DFT results

With r²SCAN+SOC, we obtain for the point defect Ir(Ca)^0 in CaIrSn3 [I4mm] (25-atom supercell, referenced to the pure elements) (remark: doubtful: it includes the strain energy of another functional's geometry) a formation enthalpy of 3.22 eV.
Calculations on a neutral Rh-on-Ir antisite (site 2 of 2) in MoIr6Rh [P-6m2] (24-atom cell, from the pure elements) with PET-OMAD-S (machine-learned potential) yield a formation enthalpy of -0.01 eV.
Calculations on the point defect Cu(i)^0 in Ge3Sb2SeTe5 [Cm] (33-atom supercell, referenced to the pure elements) with r²SCAN+rVV10 yield a formation enthalpy of 1.17 eV.
Calculations on a neutral S vacancy in Hg2SSe [I-42d] (32-atom cell, from the pure elements) with DFT (PBEsol) yield a formation enthalpy of 1.94 eV.
Calculations on the point defect V(Se)^0 in LaYGeSe [R3m] (28-atom supercell, referenced to the pure elements) with r²SCAN+SOC (remark: doubtful: it includes the strain energy of another functional's geometry) yield a formation enthalpy of 4.99 eV.
With MACE-MPA-0 (machine-learned potential), we obtain for the point defect V(Ga)^0 (site 2 of 4) in Ga2Al2AsSb3 [Pm] (32-atom supercell, referenced to the pure elements) a formation enthalpy of 1.60 eV.
Calculations on the point defect V(In)^0 (next to 6 Pt) in La2Pt3NiIn2 [P3m1] (32-atom supercell, referenced to the pure elements) with r²SCAN+rVV10 yield a formation enthalpy of 2.19 eV.
With r²SCAN+D3(BJ)-ATM, we obtain for the point defect V(Cu)^0 in SrCuAs [I41md] (54-atom supercell, referenced to the pure elements) a formation enthalpy of 0.29 eV.
With mBEEF, we obtain for the point defect V(O)^0 in Sc2NO [R-3m] (28-atom supercell, referenced to the pure elements) (remark: doubtful: it includes the strain energy of another functional's geometry) a formation enthalpy of 6.50 eV.
With r²SCAN+D3(BJ)-ATM, we obtain for a neutral P vacancy (site 4 of 4) in InGaP2 [P-4m2] (32-atom cell, from the pure elements) (remark: doubtful: the cell, or its vacuum, may be too small for this result) a formation enthalpy of 3.47 eV.
Calculations on the point defect V(As)^0 (next to 3 Pd and 6 Y) in YPdAs [P31m] (27-atom supercell, referenced to the pure elements) with MACE-MPA-0 (machine-learned potential) yield a formation enthalpy of 3.24 eV.
Calculations on a neutral O vacancy (next to 1 Ti) in BaTiO3 [Pm] (30-atom cell, from the pure elements) with DFT (PBEsol) (remark: doubtful: the cell, or its vacuum, may be too small for this result) yield a formation enthalpy of 5.21 eV.